a 2-atom Sb cluster on Ti(0001), lowest flat-lying form; DFT (PBEsol) (remark: the program warned about an electronic state; the slab's magnetism may be an artefact); shortest intracluster Sb–Sb distance 3.10 angstrom; shortest distance to a surface Ti atom 2.69 angstrom; net Hirshfeld spin moment of the cluster 0.0 Bohr magnetons; binding energy of the cluster to the surface, relative to the free cluster in the same frozen geometry (positive if bound) 7.63 eV
a 5-atom Sb cluster on α-cristobalite SiO2(101) with 4.9 F per nm², lowest flat-lying form; r2SCAN+rVV10 (remark: the flat form isn't level); shortest intracluster Sb–Sb distance 2.66 angstrom; shortest distance to a surface F atom 3.47 angstrom; sum of the Bader charges of the cluster atoms 0.11 e; net Hirshfeld spin moment of the cluster 1.0 Bohr magnetons; binding energy of the cluster to the surface, relative to the free cluster in the same frozen geometry (positive if bound) 0.53 eV
cluster of 6 Sb atoms on the clean β-Mo2N(001) surface, most stable three-dimensional or standing geometry; DFT (PBEsol); shortest intracluster Sb–Sb distance 2.77 angstrom; shortest distance to a surface Mo atom 2.82 angstrom; sum of the Bader charges of the cluster atoms -1.03 e; net Hirshfeld spin moment of the cluster 0.0 Bohr magnetons; binding energy of the cluster to the surface, relative to the free cluster in the same frozen geometry (positive if bound) 14.86 eV
Sb 4-atom cluster supported on TiN(111) with a complete NH layer occupying the next layer of N sites, most stable horizontal arrangement; r2SCAN+rVV10 (remark: an idealized termination); shortest intracluster Sb–Sb distance 2.77 angstrom; shortest distance to a surface H atom 2.85 angstrom; sum of the Bader charges of the cluster atoms -0.45 e; net Hirshfeld spin moment of the cluster 0.6 Bohr magnetons; binding energy of the cluster to the surface, relative to the free cluster in the same frozen geometry (positive if bound) 1.39 eV
a 4-atom Sb cluster on monolayer WSe2, lowest heaped or upright form; r2SCAN+rVV10; shortest intracluster Sb–Sb distance 2.82 angstrom; shortest distance to a surface Se atom 3.88 angstrom; sum of the Bader charges of the cluster atoms 0.07 e; net Hirshfeld spin moment of the cluster 0.0 Bohr magnetons; binding energy of the cluster to the surface, relative to the free cluster in the same frozen geometry (positive if bound) 0.58 eV
adsorbed Sb cluster of size n = 6 on Mo(110), most stable horizontal arrangement; r2SCAN+rVV10; shortest intracluster Sb–Sb distance 3.13 angstrom; shortest distance to a surface Mo atom 2.68 angstrom; sum of the Bader charges of the cluster atoms -1.65 e; net Hirshfeld spin moment of the cluster 0.0 Bohr magnetons; binding energy of the cluster to the surface, relative to the free cluster in the same frozen geometry (positive if bound) 22.59 eV